compound	space group	system	method	remark	result
amorphous HfO2 with 6.7 OH per nm²	-	band of the bend of OH bonded to two Hf (the 3rd highest in wavenumber of 4 such; one mode per cell) at the reacting site before the step O-H* + HfCl4 → O-HfCl3* + HCl, 1.2 nm² cell	DFT-PBEsol	such values missed their lab check in r2SCAN+rVV10; one small patch, and a learned potential made the glass	harmonic vibrational wavenumber ν̃ 745 cm^-1
amorphous W64B20N16 with one W atom replaced by Sb	-	mean over sites	RPBE on r2SCAN geometries	not checked against measurements; a learned potential made the glass	substitutional energy with respect to bulk antimony and bulk tungsten 2.74 eV
reaction Ru(cod)(CO)3* → Ru(cod)(CO)2* + CO* on Ru(0001) precovered with 7.5 O per nm²	-	1.59 nm² cell, cod: 1,5-cyclooctadiene	rev-vdW-DF2	this method missed its lab check on clean surfaces' barriers; the barrier may be far too high, as the path may not begin at the reactant's lowest pose; the clean surface's value is doubtful	change in apparent activation energy relative to the clean surface, both measured from the gas phase 1.53 eV
single tungsten adatom on the silicon (100)-(2×1) surface with one hydrogen atom bonded to every dimer atom	-	-	r2SCAN+rVV10	the adatom is metastable, as it's lower once it enters or rearranges the surface; it lies within the top layers, so is no ordinary adatom; it has partly or wholly broken a bond of the surface	nearest-neighbor H distance at the lowest-energy site 1.72 angstrom; zad − z_top(clean) at the lowest-energy site -1.34 angstrom; absolute value of the Hirshfeld-projected spin moment on the adatom, most stable site 0.00 Bohr magnetons
gas-phase dissociative ionization e⁻ + Hf(OMe)4(SMe2) → Hf(OMe)4⁺ + Me2S + 2 e⁻	-	-	B2GP-PLYP-D3(BJ)//ωB97X-D3(BJ)	not checked against measurements	thermodynamic threshold (T = 0 K) 9.66 eV
dissociation of adsorbed Hf(N(CH3)2)3(Cp) into adsorbed Hf(N(CH3)2)3 and adsorbed Cp on Hf/N-terminated HfN(100)	-	-	optB88-vdW//rev-vdW-DF2	this method puts whole depositions too far uphill	ΔEr (each adsorbed species calculated separately) -0.97 eV
rutile titanium dioxide	-	platinum-for-titanium substitution, net spin 1 μB at charge +1 and 0 μB at charge 0	DFT-HSE06	depends on the cell's size; such values missed their lab check	emission linewidth at 0 K for electron capture by the +1 charge state 0.50 eV
4H-SiC	P63mc	F on C's site next to interstitial F, on the quasi-cubic site of C, net spin 1 μB at charge +1 and 0 μB at charge 0	DFT-HSE06	such values missed their lab check	photoluminescence linewidth at 0 K for recombination of a valence-band hole with the defect in charge state 0 0.28 eV
α-cristobalite SiO2(101) with 4.9 single silanols per nm²	-	reaction Si-O-H* + AlMe3 → Si-O-AlMe2* + CH4 (next cycle's ligand exchange; following O-H* + SiCl4 → O-SiCl3* + HCl and then O-SiCl3* + H2O → O-SiCl2(OH)* + HCl and then O-SiCl2(OH)* + H2O → O-SiCl(OH)2* + HCl and then O-SiCl(OH)2* + H2O → O-Si(OH)3* + HCl; the grafted Si is bonded to one O of the surface), 1.63 nm² cell	RPBE//r2SCAN+rVV10	r2SCAN+rVV10 missed its lab check on barriers	E_act (adsorbed reactants → TS) 0.39 eV; transition state energy ETS referenced to the non-interacting reactants 0.09 eV; back-reaction barrier from the surface-bound products 1.52 eV
zinc-blende SiGe	F-43m	Cr on Si's site, an ordered alloy, charge -1, spin 3/2, about C3v symmetry, nucleus: Cr with 4 Ge at 2.45 to 2.46 Å, part of the defect and with the most spin	DFT-HSE06	may be spin-contaminated	net unpaired spin inside the atomic Voronoi polyhedron 3.696 electrons; net s-electron spin within the atom's projector augmented-wave sphere 0.044 electrons; l = 1 component of the spin population in the atom's PAW sphere 0.011 electrons; d contribution to the site's PAW-sphere spin magnetisation 3.398 electrons
diffusion of the pair of substitutional S and a vacancy on Co sites along the Σ11 (113)[1-10] symmetric tilt grain boundary in fluorite CoSi2	-	-	DFT-PBEsol	not checked against measurements; a path might leave an antisite behind; not relaxed in its magnetic state; a lower path may exist	Em along [33-2] 4.35 eV; lowest-direction migration energy relative to bulk 1.80 eV; migration barrier in the easiest direction minus the bulk's, plus the segregation energy -0.32 eV
amorphous In-Ga-Zn oxide (In:Ga:Zn = 1:3:2)	-	O atom (of a hydroxyl; neighbours Ga at 1.92 Å (which has 5 O), In at 2.18 Å (5 O); H at 0.980 Å; 0.98 Å from the defect) at interstitial H (charge +1; as a hydroxyl; nearest metals Ga at 2.5 Å, In at 2.6 Å, Zn at 2.7 Å, Ga at 2.9 Å and Ga at 3.3 Å), 1 eV broadening, energy scale calibrated to ZnO's measured peak	r2SCAN with a full core hole	such values missed their lab check; a learned potential made the glass	E_onset (O K-edge, σ = 0.25 Mb) 533.63 eV; O K-edge XAS centroid (528–548 eV) 539.40 eV; photon energy of the 1st of 3 absorption maxima at the oxygen K edge 536.4 eV; energy of the 2nd of 3 maxima in the oxygen K-edge X-ray absorption spectrum 539.3 eV; hν at O K-edge XAS peak 3 of 3 543.1 eV